First-principles data

[r2SCAN] antipolar orthorhombic (Pbca) HfO2 with Er on 6.25% of the cation sites and compensating vacancies on 1.56% of the O sites, clamped to the polar phase's (001) plane at 0% biaxial strain, in its own lowest orientation, one quasi-random Hf30Er2O63 cell (remark: not checked against measurements): smallest of the three pseudocubic lattice parameters = 5.044 angstrom, intermediate axis length of the pseudocubic unit cell = 5.075 angstrom, length of the longest pseudocubic cell edge = 5.260 angstrom
[ωB97M-V/C-PCM//B3LYP-D4] H3O⁺-assisted hydrolysis of In(OH)2(H2O)–AsH2 (a cluster mimicking InAs) at the In–As bond in water, 4 additional explicit water molecules, 1 M etchant, hydrolysis (remark: this method missed its lab check; the change with temperature is unreliable; the metal has fewer neighbors than in many solids, so may react far more easily than its film; the metal may hold too few waters; ωB97M-V's barriers on metals are below measured ones): log10(k_Eyring/s⁻¹) per bond at 80 °C with 1 mol/L etchant = -3.9, log10(k_Eyring/s⁻¹) per bond at 160 °C with 1 mol/L etchant = -0.7
[rev-vdW-DF2] reaction Ni(tmeda)Cl2* → Ni(CH3N(CH2)CH2CH2N(CH3)CH3)Cl2* + H* on Ni/Si-terminated NiSi(111) precovered with 2.6 N(CH3)2 per nm², 1.54 nm² cell, tmeda: tetramethylethylenediamine (remark: the barrier may be too low, as DFT didn't follow the whole path): TS C···H distance (bond cleavage) = 1.56 angstrom, magnitude of the TS imaginary frequency with the slab atoms held fixed = 805 1/cm, net Bader charge of the adsorbate at the transition state = -0.55 e, ΔZPE‡ (forward) = -0.23 eV
[harmonic transition-state theory on r²SCAN+rVV10//rev-vdW-DF2] reaction CH3CCH* + O* → CH2CCH* + OH* on the Ir(100) surface (remark: the same calculation in rev-vdW-DF2 missed its lab check on barriers): log10 k_fwd (s⁻¹ per site, unit coverages) at 200 °C = 2.0, log10 k_fwd (s⁻¹ per site, unit coverages) at 300 °C = 3.8, log10 k_fwd (s⁻¹ per site, unit coverages) at 400 °C = 5.2, log10 kb (s⁻¹ per site, unit coverages) at 300 °C = 2.0
[PBEsol on r²SCAN geometries] OsAl in Pm-3m, Rh substituting for Os (RhOs) (remark: not checked against measurements): dissolution energy of Rh with elemental bulk Rh and Os as reference states = -1.44 eV
[ωB97M-V/SMD//B3LYP-D4] wet-etch step in which aqueous HF2⁻ and NH4⁺ together break the Si-O bond of the SiO2 model Si(OSiH3)(OH)F-OSiH3, 3 additional explicit water molecules, 1 M preassociated etchant, associative pathway (remark: this method missed its lab check; the vibrations don't confirm a saddle): TS2 electronic energy (H transfer, vs. free reactants) = -41.2 kJ mol⁻¹
[harmonic transition-state theory on RPBE//rev-vdW-DF2] the reaction CH3CH2I* → C2H5* + I* on Mo(110) precovered with 2.7 CH2CHCH2 per nm², 1.12 nm² cell: log10 k_fwd (s⁻¹) at 200 °C = 9.2, log10 k_fwd (s⁻¹) at 300 °C = 9.8, log10 k_fwd (s⁻¹) at 400 °C = 10.3, log10 kb (s⁻¹ per site, unit coverages) at 300 °C = -2.6
[RPBE on rescaled r²SCAN geometries] RuSi in Pm-3m, freestanding NW (wire axis ∥ [110], D = 0.96 nm), 24 atoms/cell, cell formula Ru12Si12: Fermi-level DOS per atom = 0.395 states/(eV atom)